DFT results

triclinic Re<sub>2</sub>SSe<sub>2</sub>Te (P-1), 2D sheet, 1 ML by rVV10 (remark: doubtful) -> conduction-band effective mass 4.82 m_e
half-Heusler ErAuSn, neutral Li interstitial, 24-atom host supercell by HSE06 -> degree of spin polarisation around E<sub>F</sub> 7.35 %, M<sub>tot</sub> per cell 24.23 Bohr magnetons, max. atomic spin moment m<sub>s</sub> 3.026 Bohr magnetons
In2Al3P4Sb (R3m), (11-20) surface, 4.1 Å film by PBEsol -> γ<sub>surf</sub> 0.6 J/m^2
cubic TiNb<sub>3</sub>CN<sub>3</sub> (Pm-3m), neutral N vacancy, 32 atoms per supercell, pure elements as reference by SevenNet-l3i5 (machine-learned potential) -> formation enthalpy 2.0 eV
trigonal NaAgCdSe<sub>2</sub> (P3m1) by r2SCAN (remark: doubtful: the gap is so narrow that the bands may be inverted) -> directionally averaged hole effective mass (harmonic mean) 0.265 m_e
rhombohedral TbTlSe<sub>2</sub> (R-3m), (11-20) facet, 4.1 Å thick by PBEsol -> magnetic moment 1.5 μB per atom
hexagonal BeLa<sub>3</sub>CrS<sub>7</sub> (P6<sub>3</sub>), neutral S vacancy (site 2 of 3), 24-atom host supercell by PBEsol+DMFT (remark: not the ground state) -> largest paramagnetic-state d-shell local moment at long times 3.869 Bohr magnetons, largest instantaneous d-shell magnetic moment 3.985 Bohr magnetons
tetragonal CaY<sub>2</sub>O<sub>2</sub> (I4/mmm), (100) facet, 9.7 Å thick by r²SCAN+D3(BJ) -> work function φ 2.5 eV
SmRh (Pm-3m) by PET-OMat-S (machine-learned potential) -> ΔH<sub>f</sub> -0.7 eV/atom
rhombohedral AuBi<sub>2</sub>Te (R-3m) by PET-OMat-S (machine-learned potential) -> lowest Γ-point phonon frequency excluding acoustic modes (imaginary reported as negative) 58.77 cm-1
Ti3V2Mo (Cmmm) by PBEsol (remark: not the ground state; doubtful) -> theoretical E<sub>g</sub> 0.0 eV
monoclinic TaW<sub>3</sub>S<sub>5</sub>Se<sub>3</sub> (Pm), neutral S vacancy (site 5 of 5), 24-atom host supercell by r²SCAN+D3(BJ)-ATM (remark: doubtful: the average over energy may be far from the value at the Fermi level itself, and can even change the other way) -> N(E) within ~0.4 eV of E<sub>F</sub> 0.128 states/eV per atom
tetragonal CuIn (I4/m), (100) facet, 9.4 Å thick by HSE06 -> N(E) within ~0.2 eV of E<sub>F</sub> 0.401 states/eV per atom
tetragonal Ir<sub>4</sub>Co<sub>5</sub> (I4/mmm), (100) facet, 7.7 Å thick by r²SCAN+rVV10 -> theoretical E<sub>g</sub> 0.0 eV
Mg2Al2Se3Te2 (P-3m1), neutral Al-on-Mg antisite, 36-atom cell by PBE0 (remark: doubtful) -> theoretical widest band gap in the vicinity of the Fermi level 2.134 eV, M<sub>tot</sub> per cell 0.500 Bohr magnetons, max. atomic spin moment m<sub>s</sub> 0.026 Bohr magnetons
tetragonal HfGeO<sub>4</sub> (P4/nbm), (100) facet, 10.2 Å thick by PBEsol -> conduction band minimum below the vacuum level 4.0 eV
tetragonal Hf<sub>4</sub>ZrC<sub>2</sub>N<sub>3</sub> (I4mm) by PET-OMat-S (machine-learned potential) (remark: without LO-TO splitting) -> ω<sub>max</sub>(Γ) 586 cm-1
β-NaFeO2-type MgSiN<sub>2</sub>, substitutional Be impurity at the Mg site, 1/8 substitution by PET-OMat-S+D3(BJ) (machine-learned potential) -> substitutional energy 0.6 eV
orthorhombic Ba<sub>3</sub>Ti<sub>2</sub>PbO<sub>9</sub> (Amm2), neutral native Pb interstitial, 30 atoms per supercell, pure elements as reference by SevenNet-0+D3(BJ) (machine-learned potential) (remark: doubtful: the cell, or its vacuum, may be too small for this result) -> formation enthalpy 7.2 eV
tetragonal Zn<sub>3</sub>SSe<sub>2</sub> (I-4m2), substitutional P impurity at the Se site, 1/10 substitution by r²SCAN+D3(BJ)-ATM -> theoretical widest band gap in the vicinity of the Fermi level 2.084 eV, theoretical energy of the lowest unoccupied state relative to the highest occupied state 0.000 eV
scheelite-type RbReO<sub>4</sub> by r2SCAN -> unit cell dimension a 5.889 Å, cell length c 12.99 Å [lab value: a = 5.805, c = 13.17 Å (scheelite type)]
rhombohedral In<sub>2</sub>Ga<sub>3</sub>Al<sub>3</sub>As<sub>8</sub> (R3m), substitutional C impurity at the As site (site 5 of 8), 12.5% C substitution by r2SCAN -> unit cell dimension a 3.984 Å, cell length c 79.11 Å, ⟨d⟩ from the doped site to its 4 NNs 2.313 Å, change in cell volume per atom -6.319 %
AuPS2 (Pm), sheet, 3 layers by rev-vdW-DF2 (remark: doubtful) -> valence band maximum below the vacuum level 4.8 eV
hexagonal Ti<sub>4</sub>GaSn (P-6m2) by PET-OMAD-S (machine-learned potential) -> lowest Γ-point phonon frequency excluding acoustic modes (imaginary reported as negative) 81.69 cm-1